{"formula": "aqueous [VO(H2PO4)(H2O)4]⁺", "case": "distorted octahedral, doublet, ligand bound by 1 phosphoryl O, protonated at phosphoryl O ×2; ligand, in any protonation state: phosphate", "xc": "ωB97M-V/SMD//B3LYP-D4 with no outer waters", "orbital energy of the HOMO [eV]": -10.286, "E_LUMO (possibly a diffuse state) [eV]": 0.143, "gas-to-solution transfer energy (continuum solvent model) [kJ/mol]": -464.2, "total dipole moment (COM origin) [D]": 19.84}
{"formula": "the gas-phase protolysis Rh(CH2CHCH2)3 + HBr → Rh(CH2CHCH2)2Br + CH3CHCH2", "xc": "r²SCAN-D4//ωB97X-D3(BJ)", "remark": "the same calculation in ωB97M-V missed its lab check on activation energies", "enthalpy of activation at 298 K (singlet pathway, from separated reactants) [kJ/mol]": 3.1}
{"formula": "4H-SiC", "case": "defect pair of a substitutional B impurity at the Si site and a substitutional Be impurity at the Si site, 4H host, defect of charge -1 at the Si site having 4 C atoms between 1.89 and 1.90 Å away", "xc": "r²SCAN", "Q_C (Bader, single atom at r = 1.4 Å from the defect centre) [e]": -1.96, "q_Bader(C) averaged over 2 atoms 2.3 Å from the defect center [e]": -2.75, "q_Bader(C) averaged over 2 atoms 2.4 Å from the defect center [e]": -2.58, "Q_Si (Bader, single atom at r = 2.5 Å from the defect centre) [e]": 2.71, "Q_Si (Bader, single atom at r = 2.6 Å from the defect centre) [e]": 2.72, "Q_C (Bader, single atom at r = 3.2 Å from the defect centre) [e]": -2.77}
{"formula": "gas-phase formation of MoHCl₃ and GeH₃Cl from MoCl₄ and GeH₄ via ligand exchange", "xc": "ωB97M-V//ωB97X-D3(BJ)", "quantum tunnelling correction factor at 100 °C from the Eckart model for the highest transition state": 1, "quantum tunnelling correction factor at 200 °C from the Eckart model for the highest transition state": 1, "quantum tunnelling correction factor at 300 °C from the Eckart model for the highest transition state": 1, "quantum tunnelling correction factor at 400 °C from the Eckart model for the highest transition state": 1}
{"formula": "diamond cubic Si", "sg": "Fd-3m", "case": "Au on Si's site next to interstitial vanadium (V, which isn't a vacancy), charge 0, spin 1, about C3v symmetry, nucleus: V with 9 Si at 2.46 to 2.75 Å and 1 Au at 2.58 Å, part of the defect and with the most spin", "xc": "HSE06", "remark": "transition-metal guests' couplings missed their lab check; the orbital term is left out, and may be large", "isotropic ⁵¹V hyperfine coupling constant [MHz]": -116, "vanadium-51 axial hyperfine parameter b (with A∥ = a + 2b) [MHz]": -20.5}
{"formula": "InAlP2", "sg": "P-4m2", "case": "Na on Al's site", "xc": "r²SCAN", "number of unpaired electrons (q = -1)": 1, "number of unpaired electrons (q = -2)": 0.0}
{"formula": "bare θ-TaN(0001), ending in Ta", "case": "surface Ta atom (bonded to H and 3 N, and to C of the adsorbate; level with the adsorbate-free surface's top heavy atom) beside reacted SiMe3(NMe2) (split into C4H12NSi (on Ta), CH2 (on Ta) and H (on Ta)), coverage 1.12 × 10¹⁴ cm⁻²", "xc": "PBEsol ΔSCF on r²SCAN+rVV10 geometries", "remark": "its lab check passed, but had no case like this; the surface is metastable, as it has a lower form; other products may be lower", "Ta 4f7/2 binding energy shift relative to the substrate peak [eV]": -0.58}
{"formula": "ordered In₀.₂₅Al₀.₇₅P", "sg": "#215", "case": "substitutional Ru impurity at the Al site, ordered alloy", "xc": "DD-RSH-CAM", "remark": "a charge may not be stable", "lowest stable charge state [e]": -2}